[ωB97X-D3(BJ)] bimolecular gas-phase abstraction step CH₃ + MoO₂Cl₂ → CH₃Cl + MoO₂Cl: Mo-Cl distance (reacting bond in the first reactant) = 2.24 Å, Mo-Cl Mayer bond order (reacting bond in the first reactant) = 1.00, Hirshfeld charge on the Mo in the first reactant = 0.89 e
[ωB97X-D3(BJ)] MoOCl₄ + Zn(C₂H₅)₂ → MoO(C₂H₅)Cl₃ + Zn(C₂H₅)Cl (gas-phase ligand exchange): Mo-Cl distance (reacting bond in the first reactant) = 2.27 Å, Mo-Cl Mayer bond order (reacting bond in the first reactant) = 1.09, Hirshfeld charge on the Mo in the first reactant = 0.82 e, Zn-C distance (reacting bond in the second reactant) = 1.96 Å, Zn-C Mayer bond order (reacting bond in the second reactant) = 0.97, Hirshfeld charge on the Zn in the second reactant = 0.48 e